Computed values

## CoSi2 in Fm-3m, stoichiometric crystal
PBEsol + transition-state theory with r2SCAN vibrations results
remark: the same calculation in r2SCAN missed its lab check on diffusion in compounds; the vibrations may not be converged with the k-points; a lower path may exist
log10 of the net-transport (not tracer) diffusivity of whole formula units in cm²/s at 100 °C: -50.6
log10 of the net-transport (not tracer) diffusivity of whole formula units in cm²/s at 300 °C: -34.3
log10 of the net-transport (not tracer) diffusivity of whole formula units in cm²/s at 400 °C: -29.8

## palladium silicide (Pd₂Si) in P6̄2m, Pd-rich by 0.2 at.%
RPBE + transition-state theory with r2SCAN vibrations results
remark: the same calculation in r2SCAN missed its lab check on diffusion in compounds; the vibrations may not be converged with the k-points; a lower path may exist; may not be converged with the cell's size; the crystal distorts easily, so it may depend on the cell; may be far off, as the crystal is nearly unstable
log10 of the net-transport (not tracer) diffusivity of whole formula units in cm²/s at 100 °C (in the basal plane): -31.1
log10 of the net-transport (not tracer) diffusivity of whole formula units in cm²/s at 300 °C (in the basal plane): -21.8
log10 of the net-transport (not tracer) diffusivity of whole formula units in cm²/s at 400 °C (in the basal plane): -19.3